First-principles data

1. Sc3Cu2Ga (No. 123): DFT-r2SCAN resistivity times mean free path along worst axis 16.5 ×10⁻¹⁶ Ω m²
2. ZrAl2Si (No. 63): DFT-r2SCAN absorption of a small sphere in water (400 to 700 nm) 9.0 μm²/μm³, absorption of a small sphere in water (700 to 1350 nm) 2.2 μm²/μm³
3. In2MoTeO8 (No. 65): DFT-r2SCAN elastic constant (C11) 376 GPa, elastic constant (C12) -12.4 GPa, elastic constant (C13) 91.0 GPa, elastic constant (C22) 254 GPa, elastic constant (C23) 71.1 GPa, elastic constant (C33) 377 GPa
4. Ba2ZnF6 (No. 64): DFT-r2SCAN distance to the next valence band 0.00 eV
5. HfFeRhSn (F-43m): DFT-r2SCAN mean Bader charge (Hf) 1.53 e, mean Bader charge (Fe) -0.31 e, mean Bader charge (Rh) -1.27 e, mean Bader charge (Sn) 0.04 e
6. MgCuP (No. 186): DFT-r2SCAN electron mass (in the ab plane) 0.45 m_e, electron mass (along c) 0.25 m_e
7. SrCaCr(PO4)2 (P-1): r2SCAN+U quadrupole coupling size (Ca) 1.55 MHz, highest NQR line (Ca) 0.329 MHz, field gradient Vzz (Cr) -1.63 ×10²¹ V/m², field gradient's asymmetry (Cr) 0.52, quadrupole coupling size (Cr) 5.92 MHz, highest NQR line (Cr) 3.09 MHz
8. Ag3AsS4 (Pmn21): DFT-r2SCAN electrons per atom (filled shells, Ag 4d) 9.8, band centre from the valence band top (filled shells, Ag 4d) -3.18 eV, electrons per atom (filled shells, As 4s) 1.4, band centre from the valence band top (filled shells, As 4s) -13.32 eV, electrons per atom (filled shells, As 4p) 2.7, electrons per atom (filled shells, S 3p) 4.7